With r2SCAN, we obtain for a neutral V$_{\mathrm{Zr}}$ center (site 2 of 2) in AlZn$_2$Pd$_3$Zr$_3$ (space group Amm2) (27-atom simulation cell) an electronic density of states near the Fermi level (within about 0.4 eV) of 0.667 states/eV per atom. With PBEsol, we obtain for a neutral W$_{\mathrm{Mo}}$ center (site 7 of 7) in Mo$_7$WN$_4$ (space group Pmm2) (24-atom simulation cell) an electronic density of states near the Fermi level (within about 0.4 eV) of 0.594 states/eV per atom. Calculations on CuIrSc$_2$ (space group Fm$\bar{3}$m) with HSE06 yield an electronic density of states near the Fermi level (within about 0.4 eV) of 0.461 states/eV per atom. Calculations on a neutral Zr$_{\mathrm{i}}$ center in Ga$_2$Pd$_4$ZrSc (space group P$\bar{6}$m2) (32-atom simulation cell) with MS1 yield an electronic density of states near the Fermi level (within about 0.4 eV) of 0.475 states/eV per atom. With PBEsol, we obtain for a Si$_{\mathrm{Rh}}$ center in L12 Rh$_3$Nb (Si doping level: 4.17%) an electronic density of states near the Fermi level (within about 0.4 eV) of 0.565 states/eV per atom. With HSE06, we obtain for Sn substituting for Al in Mn4AlGe (space group Pmc21) (1 in 4) (remark: doubtful: it relaxed to a cell whose proportions differ from the given one's by over 8%) an electronic density of states near the Fermi level (within about 0.4 eV) of 0.331 states/eV per atom, a near-E$_F$ spin polarization of -22.52 %, a net spin magnetisation per cell of 63.83 μB and a largest local magnetic moment (spin contribution) of 4.212 μB. With r2SCAN, we obtain for a neutral V$_{\mathrm{Sr}}$ center (next to 4 Ge, 4 Mg and 1 Si) in Mg$_2$Sr$_2$SiGe (space group P4mm) (24-atom simulation cell) an electronic density of states near the Fermi level (within about 0.4 eV) of 0.347 states/eV per atom. Calculations on a Sc$_{\mathrm{Ir}}$ center in B2 AlIr (1 out of 16) with r2SCAN-L yield an electronic density of states near the Fermi level (within about 0.4 eV) of 0.415 states/eV per atom.